Crystal & Theory & Remark & Result \\
\hline
a-Ge0.38As0.07Se0.55 & r2SCAN+rVV10 & a learned potential made the glass & density d 4.52 g/cc \\
amorphous silicon yttrium oxynitride (Y/(Si+Y) = 0.31, N/(N+O) = 0.2) & r2SCAN+rVV10 & a learned potential made the glass & density d 3.49 g/cc \\
a-Si0.59P0.25Al0.16O2.045 & r2SCAN+rVV10 & a learned potential made the glass & density d 2.30 g/cc \\
a-In0.79Mg0.21O1.4 & r2SCAN+rVV10 & a learned potential made the glass & density d 6.32 g/cc \\
amorphous Co70Hf15Si15 & r2SCAN & a learned potential made the glass & density d 9.69 g/cc \\
a-Sb0.56Se0.44 & r2SCAN+rVV10 & a learned potential made the glass & volumetric mass density 5.541 g/cc; Young's modulus of elasticity 23.835 GPa; average coordination number 2.700; bond length averaged over all bonds 2.730 Å; ΔE_f -0.091 eV per atom \\
a-Ge0.23As0.35Se0.42 & r2SCAN+rVV10 & a learned potential made the glass & density d 4.43 g/cc \\
amorphous silicon aluminum oxynitride (Al/(Si+Al) = 0.11, N/(N+O) = 0.26) & a learned potential & - & volumetric mass density 2.534 g/cc; atom density 76.042 atoms/nm³; mean coordination of the cations 4.006 \\
a-Ge0.25Te0.66Se0.09 & r2SCAN+rVV10 & a learned potential made the glass & volumetric mass density 5.299 g/cc; Young's modulus of elasticity 19.649 GPa; average coordination number 2.600; bond length averaged over all bonds 2.659 Å; ΔE_f 0.040 eV per atom \\
a-Ta0.38Ga0.37Ti0.25O2.005 & r2SCAN+rVV10 & a learned potential made the glass & density d 5.96 g/cc \\
a-Zn0.78Ga0.12Al0.1O1.11 & r2SCAN+rVV10 & a learned potential made the glass & density d 5.19 g/cc \\
amorphous Fe0.73Ni0.07B0.2 alloy & r2SCAN & a learned potential made the glass & density d 7.43 g/cc \\
amorphous Ga29Ge26Te45 & r2SCAN+rVV10 & a learned potential made the glass & volumetric mass density 5.405 g/cc; Young's modulus of elasticity 39.605 GPa; average coordination number 3.400; bond length averaged over all bonds 2.632 Å; ΔE_f -0.120 eV per atom \\
a-As0.09Sb0.19Te0.65Se0.07 & r2SCAN+rVV10 & a learned potential made the glass & density d 5.68 g/cc \\
a-Ta0.62Nb0.06B0.26N0.06 & r2SCAN & a learned potential made the glass & density d 14.0 g/cc \\
amorphous Co50Nb20Ni15Si15 & r2SCAN & a learned potential made the glass; some cells are partly ordered & density d 8.28 g/cc \\
a-As0.17Sb0.27Te0.5Se0.06 & r2SCAN+rVV10 & a learned potential made the glass & density d 5.66 g/cc \\
a-Hf0.73Sr0.18La0.09O1.775 & r2SCAN+rVV10 & a learned potential made the glass & volumetric mass density 8.141 g/cc; Young's modulus of elasticity 113.235 GPa; average cation coordination 6.419; bond length averaged over all bonds 2.236 Å; ΔE_f -3.683 eV per atom \\
amorphous Ge30Te43Se27 & r2SCAN+rVV10 & a learned potential made the glass & volumetric mass density 4.972 g/cc; Young's modulus of elasticity 19.274 GPa; average coordination number 2.660; bond length averaged over all bonds 2.556 Å; ΔE_f -0.039 eV per atom \\
amorphous hafnium silicon aluminum oxynitride (Si/(Hf+Si+Al) = 0.34, Al/(Hf+Si+Al) = 0.11, N/(N+O) = 0.5) & r2SCAN+rVV10 & a learned potential made the glass & density d 7.15 g/cc \\
amorphous Hf87Sc8Si5 oxide & r2SCAN+rVV10 & a learned potential made the glass & volumetric mass density 8.807 g/cc; Young's modulus of elasticity 142.396 GPa; average cation coordination 6.289; bond length averaged over all bonds 2.093 Å; ΔE_f -3.683 eV per atom \\
amorphous Zr53Y33Hf14 oxynitride with 24% N & r2SCAN+rVV10 & a learned potential made the glass & volumetric mass density 5.858 g/cc; Young's modulus of elasticity 129.353 GPa; average cation coordination 5.965; bond length averaged over all bonds 2.189 Å; ΔE_f -3.205 eV per atom \\
amorphous Ba30Si30Zr22La18 oxide & r2SCAN+rVV10 & a learned potential made the glass & volumetric mass density 4.837 g/cc; Young's modulus of elasticity 66.544 GPa; average cation coordination 5.991; bond length averaged over all bonds 2.352 Å; ΔE_f -3.412 eV per atom \\
a-Si0.4Ge0.28W0.24Ti0.08O2.24 & r2SCAN+rVV10 & a learned potential made the glass & volumetric mass density 3.622 g/cc; Young's modulus of elasticity 44.790 GPa; average cation coordination 4.380; bond length averaged over all bonds 1.746 Å; ΔE_f -2.416 eV per atom \\
a-Si0.15Sb0.13Te0.288Se0.432 & a learned potential & - & volumetric mass density 4.486 g/cc; atom density 29.722 atoms/nm³ \\
amorphous silicon tantalum aluminum oxynitride (Ta/(Si+Ta+Al) = 0.22, Al/(Si+Ta+Al) = 0.09, N/(N+O) = 0.19) & a learned potential & - & volumetric mass density 3.644 g/cc; atom density 69.533 atoms/nm³; mean coordination of the cations 4.224 \\
a-Mg0.39Al0.37Hf0.24O1.425 & r2SCAN+rVV10 & a learned potential made the glass & density d 5.09 g/cc \\
a-La0.41Ti0.4Ta0.19O1.89 & r2SCAN+rVV10 & a learned potential made the glass & volumetric mass density 5.896 g/cc; Young's modulus of elasticity 96.720 GPa; average cation coordination 6.424; bond length averaged over all bonds 2.227 Å; ΔE_f -3.500 eV per atom \\
a-Hf0.51Mg0.26Lu0.23O1.625 & r2SCAN+rVV10 & a learned potential made the glass & volumetric mass density 8.269 g/cc; Young's modulus of elasticity 139.276 GPa; average cation coordination 5.903; bond length averaged over all bonds 2.119 Å; ΔE_f -3.572 eV per atom \\
amorphous Fe0.55Al0.2B0.25 alloy & r2SCAN & a learned potential made the glass & volumetric mass density 6.064 g/cc; average coordination number 11.915; bond length averaged over all bonds 2.462 Å; ΔE_f -0.051 eV per atom \\
a-Ga0.09Ge0.24Se0.067S0.603 & a learned potential & - & volumetric mass density 2.833 g/cc; atom density 35.300 atoms/nm³; average coordination number 2.699 \\
amorphous silicon aluminum yttrium oxynitride (Al/(Si+Al+Y) = 0.3, Y/(Si+Al+Y) = 0.05, N/(N+O) = 0.55) & r2SCAN+rVV10 & a learned potential made the glass & density d 3.02 g/cc \\